Calculated properties

With PET-OMat-S (machine-learned potential), we obtain for the In-Mn-Ni compound In2MnNi in P4/mmm an incompressibility of 75 GPa.
With GGA-PBEsol, we obtain for SrCaH4 (strontium calcium hydride) in P4/mmm (periodic 1/1 multilayer) an incompressibility of 41 GPa.
With SevenNet-l3i5 (machine-learned potential), we obtain for ScInGa2O6 (scandium indium gallium oxide) in R3 (periodic 1/1 multilayer) an incompressibility of 160 GPa.
With GGA-PBEsol, we obtain for SnGeSi4 in I-4m2 (periodic 1/1 multilayer) an incompressibility of 77 GPa.
With MACE-MPA-0 (machine-learned potential), we obtain for La2Pt4AlGeSi2 in P21/m (2 + 2 superlattice) an incompressibility of 113 GPa.
Calculations on CdZnC2O6 in R32 (periodic 2/2 multilayer) with SevenNet-l3i5+D3(BJ) (machine-learned potential) yield an incompressibility of 108 GPa.
Calculations on the Co-Cu-In compound CoCuIn in P3m1 with SevenNet-0 (machine-learned potential) yield an incompressibility of 138 GPa.
Calculations on Nb6GaSb (niobium gallium antimonide) in P-4m2 (periodic 2/2 multilayer) with PET-OMAD-S (machine-learned potential) yield an incompressibility of 157 GPa.
Calculations on WMoSe2S2 in P-6m2 (2 + 2 superlattice) with GFN1-xTB (tight binding) yield an incompressibility of 54 GPa.
Calculations on Nb2Y2N4SeS in P3m1 (periodic 2/2 multilayer) with PET-MAD-S 1.6 (machine-learned potential) yield an incompressibility of 154 GPa.